{"compound": "monoclinic HfO2", "space_group": "P21/c", "system": "interstitial O, charge -1, spin 1/2, about C1 symmetry, nucleus: Hf with 7 O at 2.05 to 2.25 Å, 3.17 Å from the atom with the most spin", "method": "HSE06", "remark": "this charge is never the stable one; the isotropic part lacks core polarization", "¹⁷⁷Hf Fermi contact hyperfine interaction [MHz]": -10.6, "axial part (A∥ − A_iso)/2 of the ¹⁷⁷Hf hyperfine tensor [MHz]": -0.38}